formula; symmetry; system; method; remark; result; measured
delafossite CuInO2; R-3m; -; PBEsol; doubtful; hole mass (harmonic mean over directions) 3.215 m_e; -
InGa₂As₃; I4̄m2; -; PBEsol; -; "lattice constant a 4.102 Å; lattice constant c 17.46 Å; density 5.417 g/cm³; mean distance to the nearest neighbour 2.491 Å"; -
NaCl-type SrO; -; biaxially strained by +2.25% in the (001) plane, cell otherwise fixed; GW (G0W0@PBE); -; calculated band gap 4.84 eV; unstrained SrO (Fm-3m): band gap 5.77 eV
RbYS₂; R3̄m; biaxial ε_∥ = -3%, (0001) plane; PBEsol; -; "transverse speed of sound in a polycrystal 2.809 km/s; elastic Debye temperature 316.7 K"; -
brucite MgH₂O₂; P3̄m1; at p = 1.5 GPa; r²SCAN+D3(BJ); -; change in volume -2.296 %; -
rocksalt BaS; -; biaxial ε_∥ = +1.5%, (111) plane; r²SCAN; -; mean electron effective mass 0.45 electron masses; -
LaNi₂Si₂; I4/mmm; -; PET-OMAD-S (machine-learned potential); -; volume 15.8 Å³ per atom; -
ZnAl2O4 spinel; Fd-3m; -; PET-OMat-S (machine-learned potential); -; "shear modulus (Hill average) 105.0 GPa; Young's modulus (Hill average) 266.0 GPa; elastic constant C11 282.9 GPa; elastic constant C12 143.1 GPa; elastic constant C44 137.9 GPa; Poisson's ratio (Hill average) 0.266"; shear modulus 95.1 GPa (gahnite, Voigt-Reuss-Hill average, Brillouin scattering), Young's modulus 242 GPa (spinel, ceramic, fully dense), C11 295 GPa (spinel, single crystal, 298 K, Brillouin scattering), C12 163 GPa (spinel, single crystal, 298 K, Brillouin scattering), C44 139 GPa (spinel, single crystal, 298 K, Brillouin scattering)